{"compound": "bilayer of MoSiGeN4 (N-Si-N-Mo-N-Ge-N from the bottom) in AbBcBbA BaAcAaB stacking", "system": "stacking sequence read from the bottom up, capital letters denote anions", "method": "HSE06 on r2SCAN+rVV10 geometries", "remark": "not checked against measurements", "computed band-gap energy [eV]": 1.3}